{"compound": "substitutional La on the Hf site with a paired O vacancy at the 180° domain boundary on the (010) plane in polar Pca2₁ Hf0.5Zr0.5O2", "system": "with the tetragonal pattern kept and the polar layers in register, cations ordered in planes that alternate along c, charge +1, defect at (0, 0, 0) and (0.25, -0.25, 0.25) of the non-polar parent's cell, 3-fold O site, one defect per 53 Å² of wall", "method": "r2SCAN+rVV10", "remark": "the defect changes its form as the wall passes", "shortest bond length of La at its most favorable position at the domain wall [Å]": 2.33, "net atomic charge of La from Bader analysis, most stable site at the DW [e]": 2.15}